Simulation summary

Crystal	Space group	Method	Formation energy [eV per atom]
KScTi2O6	Pmm2	GGA-PBEsol	-3.07